Simulation summary

Ag₂ClF₂ (space group No. 70); LDA; calculated band-gap energy 0.00 eV